Simulation summary

crystal	system	functional	remark	change from the bulk in the spacing between cation layers 1 and 2 (counted from the surface, mean of both faces) [%]	change from the bulk in the spacing between cation layers 2 and 3 (counted from the surface, mean of both faces) [%]	change from the bulk in the spacing between cation layers 3 and 4 (counted from the surface, mean of both faces) [%]	change from the bulk in the spacing between cation layers 4 and 5 (counted from the surface, mean of both faces) [%]
freestanding (112)-oriented tetragonal HfO2 (P42/nmc) thin film with a thickness of 8 cation layers	indexed on a 3.6 × 3.6 × 5.2 Å cell, with 1 × (O replaced by 2 Cl) on each face per 36 Å² cell	r2SCAN+rVV10	not checked against measurements; it may have no barrier to the lower form; only metastable	-6.9	2.5	0.7	-0.8